First-principles data

Crystal & Space group & System & Method & Calculated lowest direct bandgap [eV] \\
\hline
Y₂GeSiO₇ & Cm, no. 8 & - & DFT (LDA) & 4.228 \\
ordered W₀.₅Mo₀.₅S₀.₅Se₁.₅ & P3m1, no. 156 & -1% biaxial strain in the (0001) plane & PBE0@PBE & 2.934 \\